1. (001)-oriented NbPS surface (Immm), 6.0 Å film: MACE-MPA-0 (machine-learned potential) specific surface energy 1.51 J/m2
2. NbWO₄ (niobium tungsten oxide) (Cmmm), (100) slab, 14.0 Å film: PET-MAD-S 1.6 (machine-learned potential) specific surface energy 1.83 J/m2
3. tetragonal BaFe2As2 (I4/mmm), (101) surface, 7.6 Å film: GGA-PBE (remark: doubtful) specific surface energy 1.05 J/m2
4. (11-20)-oriented B₂NP surface (R3m), 7.3 Å film: revPBE (remark: doubtful: it includes the strain energy of another functional's geometry) specific surface energy 0.42 J/m2
5. MgSnAs₂ (magnesium tin arsenide) (R3m), (11-20) slab, 4.3 Å film: PET-OMat-S (machine-learned potential) specific surface energy 0.40 J/m2
6. AgCuAl₂O₄ (silver copper aluminum oxide) (P-6m2), (11-20) slab, 5.8 Å film: vdW-DF-cx specific surface energy 1.70 J/m2
7. (010)-oriented ordered NiGe₀.₅Si₀.₅ surface (Pmc2₁), 5.6 Å film: GGA-PBE (remark: doubtful: it includes the strain energy of another functional's geometry) specific surface energy 2.05 J/m2
8. (11-20)-oriented InGaNAs surface (R3m), 3.7 Å film: PET-MAD-S 1.6 (machine-learned potential) specific surface energy 0.00 J/m2
9. (010)-oriented PtGeO₃ surface (Cc), 17.6 Å film: r²SCAN (remark: doubtful: it includes the strain energy of another functional's geometry) specific surface energy 1.37 J/m2
10. (110)-oriented zinc blende GaSb surface (F-43m), 6.6 Å film: LDA (remark: doubtful: it includes the strain energy of another functional's geometry) specific surface energy 0.66 J/m2
11. HfZrN (Pmn21), (100) surface, 8.2 Å film: SevenNet-l3i5 (machine-learned potential) specific surface energy 1.32 J/m2
12. Hf2GeSi3 (C2), (100) surface, 6.6 Å film: PET-OMat-S (machine-learned potential) specific surface energy 1.61 J/m2
13. Ti2HfCN2 (I4/mmm), (110) surface, 4.4 Å film: PET-OMat-S (machine-learned potential) specific surface energy 1.27 J/m2
14. LiBO2 (I-42d), (110) surface, 8.9 Å film: GGA-PBE specific surface energy 0.72 J/m2
15. Ti-Al compound TiAl (C2/m), (001) slab, 13.0 Å film: GGA-PBEsol specific surface energy 2.41 J/m2
16. wilkmanite (Ni3Se4) (C2/m), (001) surface, 10.5 Å film: r²SCAN specific surface energy 0.92 J/m2
17. Fe-Co compound FeCo₆ (R-3m), (11-20) slab, 6.1 Å film: GGA-PBEsol specific surface energy 2.88 J/m2
18. NiH (Fm-3m), (110) surface, 9.1 Å film: r²SCAN specific surface energy 1.78 J/m2
19. (11-20)-oriented GaAlNP surface (P3m1), 3.5 Å film: WC (remark: doubtful: it includes the strain energy of another functional's geometry) specific surface energy 0.57 J/m2
20. (100)-oriented Ga₂AlNAs₂ surface (I-4m2), 3.8 Å film: PBEsol+D3(BJ) (remark: doubtful: it includes the strain energy of another functional's geometry) specific surface energy 0.81 J/m2
21. Ca-Mn-Pb compound CaMn₂Pb₂ (I4/mmm), (100) slab, 9.0 Å film: GGA-PBE (remark: not the ground state) specific surface energy 0.68 J/m2
22. In5N2P3 (R3m), (11-20) surface, 3.9 Å film: MACE-MPA-0 (machine-learned potential) specific surface energy 0.41 J/m2
23. (001)-oriented B1 AlAs surface, 10.5 Å film: r²SCAN specific surface energy 0.43 J/m2
24. OsCoSb₄ (osmium cobalt antimonide) (P2/m), (110) slab, 8.5 Å film: GGA-PBEsol (remark: doubtful: it includes the strain energy of another functional's geometry) specific surface energy 1.16 J/m2